1. interstitial oxygen close to the interface of a-Al2O3 on 1L MoS2, 0.4 Å into the monolayer MoS2 from interface 1, bonded to 1 S at charge 0, bonded to 2 Al + 1 H at charge -2, Fermi level at the VBM of monolayer MoS2, against O2 molecules: HSE06+D3(BJ) (remark: one site in one model; the defect moves or rebonds away from this site; its depth differs with its charge; not checked against measurements) formation energy (charge -1) 2.86 eV, formation energy (charge -2) 4.23 eV